DFT results

We ran PET-OMat-S (machine-learned potential) on a neutral Pd antisite on the Cu site (5-fold site) in La<sub>2</sub>PdCu<sub>3</sub>Ge<sub>4</sub> (lanthanum palladium copper germanide) (P-4m2) (30-atom cell, μ<sub>i</sub> = μ<sub>i</sub>(pure element)) and found that its formation energy is -0.83 eV.

We ran LDA on the (001) facet of TiPt<sub>2</sub>Zn<sub>2</sub> intermetallic (C2/m) (4.4 Å thick) (remark: doubtful: it includes the strain energy of another functional's geometry) and found that its surface energy is 2.09 J/m².

We ran PBEsol on KCuFCl2 (I4/mcm) and found that its formation energy is -1.45 eV per atom.

When Bi<sub>3</sub>Fe<sub>2</sub>SbF<sub>16</sub> (Cm) is calculated with PBEsol, the largest spin moment on one atom is 3.441 μB and the energy of mixing from FeBi2F8 and FeSb2F8 in the C2/m structure is 5.889 meV/atom.